First-principles data

Crystal  Space group  Functional  Volume [Å³ per atom]
MoTaB2  Amm2, No. 38  HSE03  11
ordered ZnTe0.5S0.5  P1, No. 1  rVV10  25